Task: estimate the HSE result for an O vacancy with 2 La in place of 2 Hf beside it near the interface of monoclinic HfO2(001) on amorphous SiO2 (0.2 Å into the monoclinic HfO2 from interface 1) (remark: one site in one model; shallow levels aren't counted; the defect moves or rebonds away from this site).
Answer: stable charge with the Fermi level at the VBM of monoclinic HfO2 0.00 e and stable charge with the Fermi level at the CBM of monoclinic HfO2 -2 e